DFT results

Compound & Case & Method & Remark & Lowest unoccupied level of the slab's upper half (relative to vacuum) [eV] \\
\hline
restructured amorphous Si3N4 surface bearing NH2 and NH following uptake of 1.7 HCl per nm² & lateral cell area of 1.16 nm² & HSE06//r2SCAN+rVV10 & a rebuilt layer, which a real surface needn't reach; one patch of a glass that a learned potential made; the starting surface has a lower form & -0.76 \\
HCl-adsorbed hydroxylated hexagonal La2O3(0001) (3.3 HCl nm⁻², rearranged OH termination) & lateral cell area of 1.20 nm² & HSE06//r2SCAN+rVV10 & a rebuilt layer, which a real surface needn't reach & -1.63 \\